At the DFT-PBEsol level, the (11-20) surface of Na2CdSTe (space group P3m1) (6.8 Å film) shows a valence band maximum below the vacuum level of 4.8 eV. At the DFT (r2SCAN) level, a chlorine-for-oxygen substitution (next to 2 Mn and 1 Pd) in a sheet of MnO4Pd (1 in 24) (remark: not the ground state; doubtful) shows a valence band maximum below the vacuum level of 6.4 eV. At the hybrid DFT (HSE06) level, a (110)-oriented surface of wurtzite-derived Mg2N3Sb (space group Cmc21) (15.4 Å film) shows a valence band maximum below the vacuum level of 6.2 eV. At the rVV10 level, a freestanding sheet of AsP3 (space group Pm) (2 layers) (remark: doubtful) shows a valence band maximum below the vacuum level of 5.3 eV. According to DFT-PBEsol, a (11-20)-oriented surface of wurtzite indium monobismuthide (4.7 Å film) has a valence band maximum below the vacuum level of 4.6 eV. At the hybrid DFT (HSE06) level, a (100) slab of ordered In0.5Ga0.5N (about 8 Å thick ({11-20} on the underlying hexagonal axes)) shows a valence band maximum below the vacuum level of 6.0 eV. According to HSE06+D3, a freestanding sheet of HfS6Sn2 (space group P-31m) (2 layers) has a valence band maximum below the vacuum level of 7.5 eV. At the DFT (LDA) level, a (100)-oriented surface of N3Sc2Y (space group P4/nmm) (9.8 Å film) shows a valence band maximum below the vacuum level of 3.1 eV. At the DFT (LDA) level, a (100)-oriented surface of hafnium dioxide (space group Pmn21) (8.5 Å film) shows a valence band maximum below the vacuum level of 5.6 eV. At the N12 level, a (101)-oriented surface of Hf2La2O5Se2 (space group I4/mmm) (8.0 Å film) shows a valence band maximum below the vacuum level of 3.9 eV. According to TASK, a (10-10)-oriented surface of strontium nitride hydride (space group R-3m) (5.4 Å film) has a valence band maximum below the vacuum level of 1.4 eV. At the hybrid DFT (HSE06) level, the (100) surface of SrTiN2 (space group P4/nmm) (5.8 Å film) shows a valence band maximum below the vacuum level of 3.8 eV. At the hybrid DFT (HSE06) level, a (010)-oriented surface of Cd2Pb4S3Se3 (space group C2/m) (6.2 Å film) (remark: doubtful: the k-points may have missed a band edge, or a crossing of bands) shows a valence band maximum below the vacuum level of 4.6 eV. According to PBEsol+D3(BJ), a freestanding sheet of BiSiTe3 has a valence band maximum below the vacuum level of 5.4 eV. According to SCAN, a (010)-oriented surface of Br3K2Tl (space group Immm) (16.3 Å film) has a valence band maximum below the vacuum level of 5.9 eV. According to rVV10, a sheet of PdN2O6 (space group P21/c) (1 layer) has a valence band maximum below the vacuum level of 7.2 eV.